LDA gives ordered Al0.5In0.5P (space group P-4m2) (remark: doubtful: it includes the strain energy of another functional's geometry) an enthalpy of mixing ΔH_mix from the F-43m end members InP and AlP of 9.807 meV atom⁻¹.